Calculated properties

formula  symmetry  case  functional  remark  net magnetic moment μ [μB/atom]
Rh4Fe  R-3m  at 12 GPa  DFT-LDA  -  0.46
MgMnRh₂  Fm-3m  -  r2SCAN-L  not the ground state  0.98
BaVO₂H  P4/mmm  -  AM05  -  0.37
Mn2AlB2 MAB phase  Cmmm  +1.2% biaxial strain in the (100) plane  DFT (PBEsol)  -  0.17
PbFe₄As₁₀O₂₂  P-1  (001)-plane biaxial strain: -0.5%  r2SCAN+rVV10  not the ground state  0.54
Hf₃FeIr₂  P4/mmm  (001)-plane biaxial strain: +1.2%  r2SCAN meta-GGA  doubtful  0.26
Ti₃CrN₄  R-3m  -  rMS-RPBEl  -  0.26
Y₂Mo₂O₇ pyrochlore  -  -  HSE06 hybrid DFT  -  0.36
Gd₂MnIr₄As₃  P-4m2  -  r2SCAN meta-GGA  -  1.80
NbCo₄Ga₃  I4/mmm  -  mBEEF  -  0.34
Co₃Ni  P-6m2  -  DFT (PBEsol)  -  1.37
Fe₄Pt  I4/m  all spins aligned parallel  AM05  -  2.20
GdY₃Cu₂O₈  Amm2  -2% strain applied along the [010] axis  r2SCAN meta-GGA  -  0.50
Mn2Au4Cu3  C2/m  -  HSE06 hybrid DFT  -  1.02
Zr2Co3NiSi4  C222  -  WC  doubtful: the smearing may have much effect on the result  0.00
Mg5Pd4Fe  P4/mmm  -  DFT-LDA  -  0.24